{"compound": "CuSc23Se24S24", "space_group": "P1", "method": "r²SCAN", "shear elastic modulus [GPa]": 29, "Young's modulus (Y) [GPa]": 75}
{"compound": "calcium titanium nitride (CaTi7N8)", "space_group": "Fm-3m", "method": "r²SCAN", "shear elastic modulus [GPa]": 186, "Young's modulus (Y) [GPa]": 454}
{"compound": "Lu2SeS2", "space_group": "Pbcn", "method": "r²SCAN+rVV10", "shear elastic modulus [GPa]": 32, "Young's modulus (Y) [GPa]": 85}
{"compound": "scandium silicide (Sc5Si4)", "space_group": "Pnma", "method": "r²SCAN", "shear elastic modulus [GPa]": 58, "Young's modulus (Y) [GPa]": 143}
{"compound": "intermetallic MgCu", "space_group": "P63/mmc", "method": "r²SCAN", "shear elastic modulus [GPa]": 32, "Young's modulus (Y) [GPa]": 85}
{"compound": "Zr3V2Si3C", "space_group": "P63/mcm", "method": "r²SCAN", "shear elastic modulus [GPa]": 123, "Young's modulus (Y) [GPa]": 291}
{"compound": "WO2F", "space_group": "P4/mmm", "method": "r²SCAN", "shear elastic modulus [GPa]": 96, "Young's modulus (Y) [GPa]": 248}
{"compound": "zinc hafnium sulfide (Zn4HfS6)", "space_group": "P2/m", "method": "r²SCAN+rVV10", "shear elastic modulus [GPa]": 21, "Young's modulus (Y) [GPa]": 53}
{"compound": "Sc2Hf2TaSi3", "space_group": "Cmcm", "method": "PBEsol", "shear elastic modulus [GPa]": 80, "Young's modulus (Y) [GPa]": 201}
{"compound": "Hf2W3Ru", "space_group": "R-3m", "method": "r²SCAN", "shear elastic modulus [GPa]": 81, "Young's modulus (Y) [GPa]": 218}
{"compound": "famatinite InGa3As4", "method": "r²SCAN+rVV10", "shear elastic modulus [GPa]": 42, "Young's modulus (Y) [GPa]": 104}
{"compound": "platinum hafnium nitride (Pt2Hf7N6)", "space_group": "R-3m", "method": "r²SCAN", "shear elastic modulus [GPa]": 105, "Young's modulus (Y) [GPa]": 274}
{"compound": "cesium barium tantalum oxide (CsBa2Ta3O10)", "space_group": "P4/mmm", "method": "r²SCAN", "shear elastic modulus [GPa]": 53, "Young's modulus (Y) [GPa]": 135}
{"compound": "titanium niobium iridium boride (TiNbIr2B5)", "space_group": "P-3m1", "method": "r²SCAN", "shear elastic modulus [GPa]": 119, "Young's modulus (Y) [GPa]": 309}
{"compound": "Ni6As5Te3", "space_group": "P-3m1", "method": "r²SCAN", "shear elastic modulus [GPa]": 19, "Young's modulus (Y) [GPa]": 49}
{"compound": "lead hafnium oxide (Pb3Hf2O10)", "space_group": "Pca21", "method": "r²SCAN", "shear elastic modulus [GPa]": 61, "Young's modulus (Y) [GPa]": 162}
{"compound": "intermetallic ThNiSn", "space_group": "F-43m", "method": "r²SCAN", "shear elastic modulus [GPa]": 53, "Young's modulus (Y) [GPa]": 136}
{"compound": "Ba2XeO6", "space_group": "Fm-3m", "method": "r²SCAN", "shear elastic modulus [GPa]": 30, "Young's modulus (Y) [GPa]": 77}
{"compound": "Si2P2H7", "space_group": "P-1", "method": "r²SCAN", "shear elastic modulus [GPa]": 2, "Young's modulus (Y) [GPa]": 5}
{"compound": "tungsten molybdenum telluride (WMo2Te6)", "space_group": "Cm", "method": "r²SCAN+rVV10", "shear elastic modulus [GPa]": 27, "Young's modulus (Y) [GPa]": 66}
{"compound": "mercury cadmium telluride (Hg4CdTe5)", "space_group": "I-4", "method": "r²SCAN+rVV10", "shear elastic modulus [GPa]": 13, "Young's modulus (Y) [GPa]": 36, "experimental value": "Hg0.8Cd0.2Te (alloy, F-43m): Young's modulus = 48.1 GPa (single crystal, (111) face, Bridgman-grown)"}
{"compound": "yttrium zirconium oxide (Y2Zr5O13)", "space_group": "P1", "method": "r²SCAN", "shear elastic modulus [GPa]": 87, "Young's modulus (Y) [GPa]": 229}
{"compound": "Rh3Sn4Sb3O20", "space_group": "Cmm2", "method": "LDA", "shear elastic modulus [GPa]": 90, "Young's modulus (Y) [GPa]": 238}
{"compound": "Li3Eu3Te2O12", "space_group": "Ia-3d", "method": "r²SCAN", "shear elastic modulus [GPa]": 71, "Young's modulus (Y) [GPa]": 178}